Simulation summary

When hexagonal CuFeSc2O5 (P-6m2) is calculated with r²SCAN, by a search for non-collinear orders, the net magnetic moment (non-collinear calculation) is 0.00 μB per formula unit.
We ran DFT (r2SCAN) on cubic Hf25Zr6FeC32 (Pm-3m) and found that its maximum local magnetic moment is 3.11 μ_B, its net magnetization is 0.05 T, its modulus of the electron spin polarization P(E_F) is 10 % and its energetic preference for ferromagnetism over the lowest-lying alternative ordering is 26 meV per magnetic atom.
We ran DFT (r2SCAN) on triclinic MnAl2Sn (P-1) and found that its ρ is 4.86 g cm⁻³, its energy relative to competing phases is 50 meV atom⁻¹, its cohesive energy (E_coh) is 3.57 eV/atom and its density of states at the Fermi energy is 0.38 per eV per atom.
We ran r²SCAN+U on rhombohedral AgCo2O4 (R-3m) and found that its average volume per atom is 11 Å3/atom.
We ran DFT (r2SCAN) on the (0001) surface of rhombohedral Li2NbO3 (R-3c) and found that its specific surface energy is 1.2 J m-2.
When monoclinic BiSnGeO5 (C2/c) is calculated with DFT (r2SCAN), the average volume per atom is 15 Å3/atom.
When trigonal Co2CuAl3 (P-3m1) is calculated with DFT (r2SCAN), the calculated bandgap energy is 0.0 eV.
We ran r²SCAN+U on MgNi2CoO6 (R3) and found that its total magnetic moment per atom is 0.0 μ_B/atom.
We ran r²SCAN+U on monoclinic LaV3O6 (P2_1/c) and found that its ρ is 5.56 g cm⁻³ and its energy relative to competing phases is 28 meV atom⁻¹.
We ran DFT (r2SCAN) on monoclinic NbVO4F2 (P2_1/c) and found that its ΔH_f is -2.9 eV/atom.
We ran DFT (r2SCAN) on monoclinic Ru3Ge (P2_1) and found that its total magnetic moment per atom is 0.0 μ_B/atom.
When HfMn2C2 (P-1) is calculated with DFT (r2SCAN) (remark: the magnetic order is undecided), the total magnetic moment per atom is 1.0 μ_B/atom.
We ran a photovoltaic cell's simulation (drift-diffusion from r²SCAN+rVV10 and HSE06, with an input set by hand) on orthorhombic HgZnS2 (Pna2_1) (light: 638, lifetime: 1, gap: HSE06, bands: semilocal, shift: 0.08) (remark: with an input set by hand) and found that its η_PV (638 nm laser illumination) is 51.9 %, its open-circuit voltage under 638 nm laser illumination is 1.38 V, its zero-bias spectral responsivity (SR) at a laser wavelength of 638 nm is 494 mA/W and its J–V curve fill factor at a laser wavelength of 638 nm is 76 %.
We ran DFT (r2SCAN) on SrCrCoPdP3 (Pc) and found that its maximum local magnetic moment is 2.42 μ_B, its net magnetization is 0.00 T and its modulus of the electron spin polarization P(E_F) is 0.00 %.
When orthorhombic TaCo2As3 (Pmn2_1) is calculated with r²SCAN+rVV10 (remark: the magnetic order is undecided), the total magnetic moment per atom is 0.1 μ_B/atom.
When orthorhombic Ba2GeTe2Se2 (Pnma) is calculated with hybrid DFT (HSE06), the calculated bandgap energy is 1.8 eV.
When the (012) surface of monoclinic Na2TeO3 (P2_1/c) is calculated with DFT (r2SCAN), the specific surface energy is 0.3 J m-2.
We ran DFT (r2SCAN) on triclinic Sr2MnOS3 (P1) and found that its calculated bandgap energy is 2.1 eV.
When monoclinic Ba4CuInBi4 (Cm) is calculated with DFT (r2SCAN), the ΔH_f is -0.9 eV/atom.
When orthorhombic Ga2GeO5 (Pnnm) is calculated with r²SCAN+U, the ΔH_f is -2.0 eV/atom.
We ran r²SCAN+rVV10 on triclinic Sc2SiTe5 (P-1) (no spin) and found that its ρ is 5.14 g cm⁻³ and its cohesive energy (E_coh) is 4.13 eV/atom.
We ran PBEsol+DMFT at 600 K, paramagnetic on TiO(OH) (Pnma) (double counting: following, bands: pbesol, kelvin: 600) and found that its PM-phase electronic gap within DMFT is 1.1 eV, its largest persistent on-site moment along one axis in the paramagnetic DMFT solution is 0.96 μ_B and its largest unscreened (instantaneous) local moment along one axis within DMFT is 1.32 μ_B.
We ran r²SCAN+rVV10 on LiHgAs (Pnma) and found that its ρ is 7.60 g cm⁻³, its cohesive energy (E_coh) is 2.09 eV/atom and its density of states at the Fermi energy is 0.065 per eV per atom.
When cubic Bi (I-43d) (no spin) is calculated with r²SCAN+rVV10, the ΔH_f is 0.1 eV/atom.